Calculated properties

DFT-r2SCAN gives TbWN3 [No. 11] a valence-band hole effective mass at an angle of 9° to the reciprocal axis c* of 0.49 mₑ, a hole effective mass along the b axis of 1.2 mₑ and a valence-band hole effective mass at an angle of 9° to a of 4.9 mₑ.

r²SCAN+U predicts that Li2Mn(AsO4)(CO3) [No. 11] has a hole effective mass along the b axis of 3.7 mₑ and an effective hole mass parallel to a of 24 mₑ.

DFT-r2SCAN gives barium cyanamide (BaCN2) [No. 167] a hole effective mass in the ab plane of 3.7 mₑ and a m*h,∥c of 1.4 mₑ.

r²SCAN+rVV10 gives Na2(NH3)H2 [No. 8] a hole mass mh at 23 degrees from [101] of 1.1 mₑ, a hole mass mh at 23 degrees from [10−1] of 1.6 mₑ and a hole effective mass along the b axis of 2.7 mₑ.

DFT-r2SCAN predicts that Gd4TiO4Se4 [C2/m] has a hole effective mass along the b axis of 0.77 mₑ, a hole effective mass at 5° from the normal to the bc plane of 0.86 mₑ and a hole eff. mass (5° from c) of 4.6 mₑ.

r²SCAN+rVV10 predicts that ordered Cs0.2Na0.8Br [No. 12] has a hole effective mass along the b axis of 2.7 mₑ, a hole eff. mass (11° from c) of 5.5 mₑ and a hole effective mass at 11° from the normal to the bc plane of 6.3 mₑ.

r²SCAN+rVV10 gives ordered CdTe0.5S0.5 [No. 160] a hole effective mass in the ab plane of 0.42 mₑ and a m*h,∥c of 3.6 mₑ.

r²SCAN+rVV10 gives C12H24Br2CaN6O7 [No. 5] a hole effective mass along the b axis of 1.4 mₑ.

r²SCAN+rVV10 predicts that CaPbSn2S4 [P2/m] has a hole mass mh at 6 degrees from [101] of 0.078 mₑ and a hole effective mass perpendicular to that direction of 0.093 mₑ.

r²SCAN+U predicts that ferric arsenate (FeAsO4) [No. 152] has a hole effective mass in the ab plane of 4.3 mₑ.

r²SCAN+rVV10 gives Ba2CeZnSe5 [No. 36] a m*h,∥c of 0.63 mₑ, an effective hole mass parallel to a of 0.99 mₑ and a hole effective mass along the b axis of 20 mₑ.

r²SCAN+rVV10 predicts that Rb3CeY3Se8 [No. 166] has a hole effective mass in the ab plane of 0.78 mₑ and a m*h,∥c of 12 mₑ.

r²SCAN+rVV10 gives C20H12B2Br2 [P21/c] a hole effective mass at 3° from the normal to the bc plane of 1.7 mₑ and a hole eff. mass (3° from c) of 8.0 mₑ.

r²SCAN+rVV10 predicts that NH4CsI2 [No. 141] has a hole effective mass in the ab plane of 2.0 mₑ and a m*h,∥c of 5.4 mₑ.

DFT-r2SCAN predicts that Mg2PBr [R-3m] has a hole effective mass in the ab plane of 0.53 mₑ and a m*h,∥c of 24 mₑ.

r²SCAN+rVV10 predicts that C22H23ClN2O3 [No. 1] has a valence-band hole effective mass at an angle of 12° to a of 19 mₑ and a hole mass mh at 18 degrees from [101] of 50 mₑ.